With DFT-HSE06, we obtain for In₂Se₄Zn (space group P-42m) a ΔEf of -0.73 eV/atom.
With DFT-PBEsol, we obtain for the (100) surface plane of SiTbTi (space group P4/nmm) (slab thickness = 6.0 Å) a total magnetic moment per atom of 2.15 μ_B/atom.
Calculations on the (001) surface plane of ScW (space group P4/nmm) (slab thickness = 15.0 Å) with DFT-r2SCAN yield a workfunction of 3.00 eV.
With DFT-r2SCAN, we obtain for a neutral Y antisite on the Al site (Y(Al)) in Al₃PtSi₂Y₃ (space group P-62m) (27-atom supercell) a mean density of states in a window of roughly ±0.4 eV centred on EF of 0.386 states/eV per atom.